Simulation summary

In the lab, TiO2 (P42/mnm) shows a formation enthalpy of -944 kJ/mol (rutile, 298 K). DFT (PBEsol) predicts that rutile titanium dioxide (remark: doubtful: it includes the strain energy of another functional's geometry) has an enthalpy of formation of -3.1 eV per atom.
r2SCAN meta-GGA gives CaBe2Ge2 (P4/nmm) an enthalpy of formation of -0.3 eV per atom.
DFT (PBEsol) predicts that CoNiCu2 (P4mm) has an enthalpy of formation of 0.0 eV per atom.
PW91 predicts that Ga6PAs5 (P3m1) (remark: doubtful: it includes the strain energy of another functional's geometry) has an enthalpy of formation of -0.3 eV per atom.
r2SCAN meta-GGA gives ZrZn3 (I4/mmm) an enthalpy of formation of -0.2 eV per atom.
PBE+D3(BJ) predicts that ordered W0.25Mo0.75S2 (Imm2) has an enthalpy of formation of -1.0 eV per atom.
DFT (PBE) gives Sr3P4 (Fdd2) an enthalpy of formation of -1.1 eV per atom.
In the lab, LaAlO3 (perovskite, R-3c) shows a formation enthalpy of -1801.6 kJ/mol (298 K). r2SCAN meta-GGA gives LaAlO3 (Imma) (remark: doubtful: it includes the strain energy of another functional's geometry) an enthalpy of formation of -3.7 eV per atom.
SevenNet-l3i5 (machine-learned potential) gives LaScAl2O6 (Imm2) an enthalpy of formation of -3.2 eV per atom.
MACE-MPA-0+D3(BJ) (machine-learned potential) gives ordered W0.5Mo0.5S1.75Se0.25 (P3m1) an enthalpy of formation of -0.9 eV per atom.
r2SCAN meta-GGA gives Zr5C2N3 (C2/m) an enthalpy of formation of -1.7 eV per atom.
DFT (PBE) predicts that ZrPd4AuZn2 (R-3m) has an enthalpy of formation of -0.5 eV per atom.
DFT (PBE) predicts that SbGaAs2 (Cm) (remark: doubtful: it includes the strain energy of another functional's geometry) has an enthalpy of formation of 0.0 eV per atom.
DFT (PBEsol) gives Ba3HfSn2O9 (P-3m1) an enthalpy of formation of -2.7 eV per atom.
DFT (PBEsol) gives RuTiAl2 (Fm-3m) an enthalpy of formation of -0.4 eV per atom.
LAK gives BaCaHf2O6 (Fm-3m) (remark: doubtful: it includes the strain energy of another functional's geometry) an enthalpy of formation of -3.7 eV per atom.
DFT (PBE) predicts that La3Si2N3O4 (I-4m2) has an enthalpy of formation of -2.2 eV per atom.
r2SCAN meta-GGA predicts that GaAl3Se6 (Cm) has an enthalpy of formation of -0.9 eV per atom.
DFT (PBEsol) gives Hf3CN2 (Immm) an enthalpy of formation of -1.7 eV per atom.
DFT (PBEsol) predicts that Mg2Cu3O5 (Imm2) has an enthalpy of formation of -1.3 eV per atom.
PET-OMat-S (machine-learned potential) predicts that Cd3SSeTe (I4mm) has an enthalpy of formation of -0.4 eV per atom.
DFT-LDA predicts that Al2B2N3P (P3m1) (remark: doubtful: it includes the strain energy of another functional's geometry) has an enthalpy of formation of -0.9 eV per atom.
r2SCAN+rVV10 gives PdTaNbSe6 (Cm) an enthalpy of formation of -0.8 eV per atom.
Experiment gives SiC (F-43m) a formation enthalpy of -65.3 kJ/mol (β, cubic, 298 K). DFT (PBEsol) gives 3C-SiC (F-43m) an enthalpy of formation of -0.3 eV per atom.
DFT-LDA gives AlB5Sb6 (Amm2) (remark: doubtful: it includes the strain energy of another functional's geometry) an enthalpy of formation of 0.9 eV per atom.
SevenNet-l3i5 (machine-learned potential) predicts that LuY (Pm-3m) has an enthalpy of formation of 0.1 eV per atom.
DFT (PBE) gives ScYAl2O6 (Imm2) an enthalpy of formation of -3.2 eV per atom.
PBE+D3(BJ) predicts that ordered Sn0.5Ge0.25Si0.25 (Pmm2) has an enthalpy of formation of 0.1 eV per atom.
LAK predicts that MoTeO6 (Pmn21) (remark: doubtful: it includes the strain energy of another functional's geometry) has an enthalpy of formation of -1.4 eV per atom.
r2SCAN meta-GGA predicts that Ni3Ag3Sn2 (P4mm) (remark: doubtful: it includes the strain energy of another functional's geometry) has an enthalpy of formation of 0.0 eV per atom.
SevenNet-0 (machine-learned potential) gives IrCoNiSi6 (P3m1) an enthalpy of formation of -0.5 eV per atom.
r2SCAN meta-GGA gives SbBN2 (C2/m) (remark: doubtful: it includes the strain energy of another functional's geometry) an enthalpy of formation of 0.0 eV per atom.